Computed values

- Al2NiSe4 in C2/m: SevenNet-l3i5 (machine-learned potential) (remark: not the ground state; without LO-TO splitting) highest phonon wavenumber at q = 0 (without LO–TO splitting) 311 cm-1
- Ag3BrCl2Te6 in P1, at 1.5 GPa: GGA-PBEsol unit cell dimension a 6.203 Å, lattice parameter b 6.189 Å, cell length c 9.300 Å, mass density 6.461 g cm⁻³, mean NN distance 2.729 Å, minimum first-shell distance around Cl 2.807 Å
- TaSe2 in P-6m2: BEEF-vdW density of states within about 0.4 eV of the Fermi energy 0.668 states/eV per atom
- InPtSr in Pnma: r2SCAN+rVV10 calculated bandgap energy 0.00 eV
- S5TaW in C2/c, at 4.5 GPa: r²SCAN calculated bandgap energy 0.00 eV
- AgK5O2Se in P4/mmm, on the lattice of K5AgO2Po: PET-MAD-S 1.6 (machine-learned potential) B0 19 GPa
- Cu4Ga4HfPd4Ti2Zr in I-42m, at 2.5 GPa: r²SCAN unit cell dimension a 6.075 Å, cell length c 12.71 Å, mass density 9.380 g cm⁻³, mean NN distance 2.637 Å, minimum first-shell distance around Hf 2.698 Å, maximum first-shell bond length around hafnium 3.200 Å
- MoO8V2 in Cmm2, +2% biaxial strain in the (010) plane: GGA-PBEsol orientationally averaged effective hole mass (harmonic average) 1.990 m0, energy relative to the unstrained structure 5.288 meV atom⁻¹, average in-plane stress (tensile positive) 3.442 GPa
- Sr2HfBiO6 in P-1: SevenNet-0 (machine-learned potential) B0 130 GPa
- Pb5S2Se4Sn in C2/m: MS-PBEl calculated bandgap energy 0.23 eV
- GeS3Sn, ultrathin sheet, +2% biaxial strain in its plane: GGA-PBEsol energy relative to the unstrained structure 2.481 meV atom⁻¹, mean in-plane stress (σxx + σyy)/2 (negative in compression) 0.658 N/m
- C2CdNiO6 in R-3: HSE calculated bandgap energy 5.08 eV
- F2OPu2S in P-4m2, P-4m2 order with 33% unlike pairs: GGA-PBEsol net magnetic moment μ 1.67 μB/atom
- PtS6Sn2 in P-3m1: rev-vdW-DF2 B0 40 GPa
- C6H8Al2O4 in P-1, +1% uniaxial strain along [001]: rMS-RPBEl (remark: doubtful) orientationally averaged effective hole mass (harmonic average) 1.287 m0
- Bi5SY6 in C2/m: r²SCAN density of states within about 0.4 eV of the Fermi energy 0.224 states/eV per atom
- MoTe6V2 in C2/m, +0.75% uniaxial strain along [100]: HSE06+D3(BJ) average volume per atom 22.7 Å³/atom
- NbSe8Ta2W in Pmm2: rev-vdW-DF2 average volume per atom 21.8 Å³/atom
- AgBaMnNaO8V2 in P3m1: r²SCAN effective mass of electrons 0.81 m0
- Cd2Pb4SSe4Te in C2: r²SCAN average volume per atom 27.8 Å³/atom
- CsNiF3 in Pm-3m: SevenNet-0 (machine-learned potential) elastic Debye temperature θD 329.4 K
- Ge2LaMnPd in I-4m2, spins up-up-down: MS-PBEl (remark: doubtful) energy difference ΔE with respect to the FM-initialised solution 48.74 meV per Mn atom
- Pt2Cu3 in R-3m: GGA-PBEsol formation energy -0.04 eV per atom
- CoNiIn12 in I4/mmm, +1.5% biaxial strain in the (110) plane: GGA-PBEsol average volume per atom 22.9 Å³/atom